Calculated properties

At the r2SCAN+rVV10 level, H2O2 adsorbed on fluorinated bixbyite Y2O3(111), with 3.1 bridging F per nm² (coverage 0.52 per nm², intact) (remark: at best metastable, as a reacted form is lower in r2SCAN+rVV10) shows a surface deformation energy of 0.12 eV, an adsorbate preparation energy of 0.07 eV, an adsorbate-slab interaction energy, excluding deformation energies of -1.55 eV, an E_ads,nl (nonlocal dispersion part of the adsorption energy) of -0.15 eV, a ΔZPE of adsorption of 0.07 eV and a highest normal-mode wavenumber of the adsorbate in the harmonic approximation of 3324 cm^-1.

According to optB88-vdW//rev-vdW-DF2, O adatom layer on RuAl(110) terminated by both Al and Ru atoms (supercell area of 1.01 nm²) (remark: not checked against measurements; the surface itself rearranges) has a mean energy of formation per adsorbate from O₂(g) at 9.9 per nm² of -3.26 eV and a mean energy of formation per adsorbate from O₂(g) at 11.8 per nm² of -3.25 eV.

According to DD-PBE0 on HSE06 geometries, Cu in an interstitial position next to a Lu-on-Hf substitution in monoclinic hafnium dioxide (charge +1, spin 1/2, about C1 symmetry, nucleus: Lu with 7 O at 2.14 to 2.32 Å, part of the defect, 2.99 Å from the atom with the most spin) has a N↑ − N↓ in the atom's Voronoi cell of -0.002 electrons.

At the r2SCAN+rVV10//rev-vdW-DF2 level, the reaction Rh(CH2CHCHCH2)(Cp)* → Rh(CH2CHCHCH)(Cp)* + H* on Rh(111) precovered with 7.6 CO per nm² (supercell area of 1.57 nm²) (remark: the same calculation in rev-vdW-DF2 missed its lab check on clean surfaces' barriers; only an estimate, as no saddle converged; the slab's lower magnetic state isn't used; it binds differently on the clean surface) shows a change in transition-state energy from the clean surface, with both energies relative to the gas of 0.59 eV.

According to ωB97X-D3(BJ), the reactant complex of the gas-phase reaction Mo(cyclo[CH2CHCHCHCHCHCH])(CO)2 + Si(OH)(NH2)3 → MoH(cyclo[CH2CHCHCHCHCHCH])(OSi(NH2)3)(CO)2 (singlet; second reactant: a molecular model of a silanol on nitride; surface modeled: silicon nitride) has a net Hirshfeld charge on the first reactant moiety of -0.14 e.

According to RPBE//r2SCAN+rVV10, the ligand transfer F* + TiCl4 → Cl* + TiFCl3, which hands Cl to a top Zr atom (originally bonded to 5 F and 3 O; already with 1 Cl in place of as many F) on fluorinated (1̄11) surface of monoclinic ZrO₂ with 18.0 F atoms per nm² (1.33 nm² supercell) (remark: not checked against measurements; the starting surface has a lower form; the surface is metastable, as it has a lower form) has an energy of the most stable bound state found, relative to the separated reactants of 0.70 eV.

At the DFT-HSE06 level, a Sn-on-Si substitution next to a S-on-O substitution in quartz (silicon dioxide) in P3₂21 (total spin moment of 0 μB in the 0 charge state and 1 μB in the -1 charge state) (remark: one vibration describes it poorly; such barriers missed their lab check, and real ones can be far lower) shows a classical electron-capture energy barrier from the crossing of the configuration-coordinate curves, initial charge 0 of 0.00 eV and an E_b (Marcus), electron capture, q = 0 of 0.00 eV.

According to PBEsol ΔSCF on r2SCAN+rVV10 geometries, a surface Ir atom (bonded to 9 Ir, and to O of the adsorbate; 0.1 Å above the adsorbate-free surface's top heavy atom; one of 2 alike) beside the adsorbed product of the step OMe* → H2C=O* + H* (earlier: OMe is adsorbed alone) on clean Ir(111) surface (surface coverage 0.98 nm⁻²) (remark: the product may have lower forms) has a BE(Ir 4f7/2) relative to the Fermi edge with single-line experimental calibration of 60.60 eV and an Ir 4f7/2 binding energy shift relative to the substrate peak of -0.21 eV.

At the r2SCAN on r2SCAN+rVV10 geometries level, a C atom (in C2H7NSi; bonded to 3 H and N; one of 2 alike) of the adsorbed product of the step N-SiH(NMe2)2* + H → N-SiH(NMe2)* + HNMe2 (earlier: SiH(NMe2)3 binds at N-H and loses NMe2 as HNMe2) on (0001) face of beta-Si₃N₄ bearing 6.0 NH₂ and 6.0 NH species per square nanometre (surface coverage 0.67 nm⁻²) (remark: the product may have lower forms) shows a ground-state Bader charge of C of 0.37 e, a Bader charge of C with the core hole (hole charge included) of -0.75 e and an adsorbate's uptake of Bader electrons in response to core ionisation (overstates the charge transfer) of 0.11.

At the DFT-r2SCAN level, an O atom (neighbours In at 2.15 Å (which has 5 O), In at 2.17 Å (5 O), In at 2.27 Å (6 O), In at 2.38 Å (6 O); 2.65 Å from the defect) at an O vacancy (charge +2; the missing O was bonded to 4 In; nearest metals In at 2.2 Å, In at 2.4 Å, In at 2.5 Å, In at 2.8 Å and Zn at 3.3 Å) in amorphous indium gallium zinc oxide with an atomic ratio of In:Ga:Zn = 3:1:1 (remark: such values missed their lab check; a learned potential made the glass; includes a lasting rearrangement of the glass; the sign means little, as η is near 1) shows a ¹⁷O C_Q of -2.73 MHz and an electric-field-gradient (EFG) asymmetry η of 1.

At the r2SCAN-D4/SMD//B3LYP-D4 level, aqueous-phase scission of the silicon–oxygen bond in Si(OH)F₂-OSiH₃ (a molecular model for SiO₂) by H₃PO₄ (plus 6 explicit H2O, etchant conc. 1 M, proceeding associatively) (remark: this method missed its lab check) shows a ΔG_RC relative to isolated reactants (T = 25 °C) of 10.4 kJ/mol, a ΔG_TS1 relative to the sum of the isolated reactants (Si–O bond making, T = 25 °C) of 26.9 kJ/mol, a ΔG of the first intermediate (adduct) vs. separated reactants at 25 °C of 18.0 kJ/mol, a relative free energy at 25 °C of the adduct formed as the second intermediate, with the sum of the isolated reactants set to zero of 48.5 kJ/mol and a ΔG_PC relative to isolated reactants (T = 25 °C) of 24.1 kJ/mol.

According to DD-r2SCAN, a vacancy of Ga next to interstitial F in wurtzite GaN in P63mc (net spin 1 μB at charge -1 and 0 μB at charge -2) (remark: from an extrapolated curve; such barriers missed their lab check, and real ones can be far lower) has a classical hole trapping barrier from configuration-coordinate potential energy curves, defect charge -2 before capture of 1.42 eV.

At the HSE06 on r2SCAN geometries level, an O atom (bonded to 2 In and 2 Zn; 3.25 Å from the defect) at interstitial H (charge -1; as a hydroxyl; nearest metals Ga at 2.3 Å, Zn at 2.4 Å, In at 2.7 Å, Zn at 2.8 Å and In at 2.9 Å) in amorphous indium gallium zinc oxide with an atomic ratio of In:Ga:Zn = 5:1:3 (remark: such values missed their lab check; a learned potential made the glass; it may ionize in a larger cell; metals trap two of the electrons, and in HSE06 such forms are almost never as stable as charge +1; includes a lasting rearrangement of the glass) shows a ¹⁷O C_Q of -2.95 MHz.

According to r2SCAN+rVV10, the removal of one surface atom as Co(g) on initially adsorbate-free CoSi₂(111) with an outermost Si-Co-Si trilayer, bearing 0.9 adsorbed O atoms per nm² (1.10 nm² supercell) (remark: not checked against measurements; an upper bound) has an energy required for removal at the least strongly held site found, any ligands being taken from the surface of 5.56 eV.

According to r2SCAN-D4/SMD//B3LYP-D4, HF₂⁻ attack, with NH₄⁺, on the Si-Si bond of SiH₂-Si in water, at an edge site of a ten-atom Si cluster capped with H that models a Si(100) surface (associative mechanism, 3 additional explicit waters, preformed etchant complex at 1 mol/L) (remark: this method missed its lab check) has a ΔG_RC relative to isolated reactants (T = 25 °C) of 26.6 kJ/mol, a free energy of TS1 with respect to the isolated reactants at 25 °C (Si–F formation with 2 H transfers) of 74.2 kJ/mol, a ΔG of the first intermediate (adduct) vs. separated reactants at 25 °C of 61.0 kJ/mol, a Gibbs energy of the 2nd intermediate with respect to the infinitely separated reactants at 25 °C (bond ruptured, new group attached to the centre) of 92.6 kJ/mol, a ΔG(TS3, H transfer) vs. separated reactants at 25 °C of 97.6 kJ/mol and a ΔG_PC relative to isolated reactants (T = 25 °C) of -30.8 kJ/mol.

According to DFT-r2SCAN, a vacant As site next to a Si-on-Ga substitution in CuAu-I ordered In₀.₅Ga₀.₅As in P4̄m2 (In and Ga in alternate (001) planes (the real alloy is mostly random), charge 0, Cs symmetry, atom: the defect's Si, with 3 As as neighbours) has an Einstein wavenumber ν̃_E in the stiffest direction with the remaining atoms held fixed of 265 cm^-1, an Einstein wavenumber along the intermediate principal axis (all other atoms fixed) of 256 cm^-1 and a single-atom vibrational frequency in the softest direction with all other atoms frozen of 248 cm^-1.

At the harmonic transition-state theory on rev-vdW-DF2 level, SiCl₂F* → SiCl₂* + F* on the Si/Ti-terminated C54-TiSi₂(131) surface (lattice parameters a < b < c) (remark: this method missed its lab check on barriers; no saddle, as the path falls straight to the products; further bonds break past the saddle) shows a log10 k_f(200 °C) in s⁻¹ of 10.7, a log10 k_f(300 °C) in s⁻¹ of 11.1, a log10 k_f(400 °C) in s⁻¹ of 11.3 and a log10 of the reverse rate coefficient in s⁻¹ per surface site at 300 °C, for unit coverages of the reacting species of 3.9.

According to ωB97M-V//ωB97X-D3(BJ), the reaction of Nb(CH₃)₃Cl₂ with CH₃OH to form Nb(CH₃O)(CH₃)₃Cl and HCl in the gas phase (remark: this method missed its lab check on transition metals' reaction enthalpies) has a Δ_rH(298 K) of -13.8 kJ/mol, a reaction Gibbs free energy (T = 100 °C, p = 1 bar) of -10.9 kJ/mol, a reaction Gibbs free energy (T = 200 °C, p = 1 bar) of -10.0 kJ/mol, a reaction Gibbs free energy (T = 300 °C, p = 1 bar) of -9.1 kJ/mol and a reaction Gibbs free energy (T = 400 °C, p = 1 bar) of -8.3 kJ/mol.

At the ωB97M-V with measured sublimation enthalpies level, the reaction 2 Zn(C2H5)2(g) + WO2Cl2(g) → W(s) + 2 Zn(C2H5)Cl(g) + C2H4(g) + 2 CO(g) + 3 H2(g) (remark: this method missed its lab check) shows a reaction enthalpy at 298 K of 1.50 eV.

At the PBE0-D3(BJ)/SMD//B3LYP-D4 level, the aqueous cleavage of the Si-O bond of the silicon oxynitride cluster model Si(NH₂)₃-OSiH₃ by F⁻ with NH₄⁺ (associative mechanism, 3 additional explicit waters, preformed etchant complex at 1 mol/L) (remark: this method missed its lab check; the change with temperature is unreliable; probably overstates the barrier, as another protonated group would leave first) shows a common logarithm of the transition-state theory (TST) rate per bond per second with 1 molar pre-associated etchant at 80 °C of 2.6.

At the HSE06-D3(BJ)//r2SCAN+rVV10 with a CCSD(T) cluster correction level, the etch step (*Si)2SiCl2 + Cl(g) → (*Si)SiCl3 + *Si• (Cl• breaking the Si-Si back bond; once the site has reacted with 1 Cl2) on Si₀.₅Ge₀.₅(100)-(2×1) with one Cl per dimer atom (initial Si coordination: Cl at 2.04, Cl at 2.06, Si at 2.33, Si at 2.34 Å, lateral cell area 1.22 nm²) (remark: not checked against measurements; includes the strain of a crowded layer; one random arrangement of the alloy; without the halogen atom's spin-orbit coupling) shows an E_ads of the reactant prior to reaction (more negative = stronger binding) of -0.17 eV.

According to r2SCAN with a full core hole, an O atom (neighbours Zn at 2.13 Å (which has 4 O), In at 2.16 Å (6 O), In at 2.16 Å (5 O), In at 2.24 Å (6 O); 1.73 Å from the defect) at an O vacancy (charge +2; the missing O was bonded to 3 In and 1 Zn; nearest metals Zn at 2.0 Å, In at 2.4 Å, In at 2.5 Å, In at 2.6 Å and In at 3.3 Å) in amorphous In-Zn oxide (In:Zn = 2:1) (1 eV broadening, energy scale calibrated to ZnO's measured peak) (remark: such values missed their lab check; a learned potential made the glass) has a X-ray absorption onset E_onset at the O K edge (0.25 Mb criterion) of 531.43 eV, a centre of gravity of the oxygen K-edge X-ray absorption spectrum over 528–548 eV of 538.19 eV, an energy position of peak 1 of 3 in the O K-edge X-ray absorption near-edge structure of 533.7 eV, a position of the 2nd of 3 oxygen K-edge absorption peaks of 539.6 eV and an O K-edge absorption peak energy (3rd of 3 peaks) of 542.8 eV.

At the DD-r2SCAN + one-dimensional multiphonon theory with HSE06 coupling level, a Zn-on-Ga antisite next to a W-on-In substitution in monoclinic IGZO in P2/m (ordered-cation cell, In site, coordination number 6 (O), d_avg = 2.19 Å, M = 0 μB (q = +2), M = 1 μB (q = +1)) (remark: near or past the s-wave limit, so it only shows fast capture; such values missed their lab check badly, and real capture can be far faster) shows an electron capture cross section by direct multiphonon emission at 300 K for the defect in charge state +2 of 6e-13 cm².

According to ωB97M-V//r2SCAN+rVV10, the etch reaction ScF3(s) + CH3COOH(g) → ScF2(CH3COO)(g) + HF(g) of crystalline ScF₃ in Pm-3m (remark: only r2SCAN+rVV10 has a lab check's verdict) has an energy change of the overall reaction per etched atom of 3.32 eV.